Simulation summary

formula	space group	theory	total magnetic moment per atom [Bohr magnetons per atom]
Sc2InHf2N3	P63/mmc	r2SCAN	0.00
Ti2SnN	P63/mmc	r2SCAN	0.00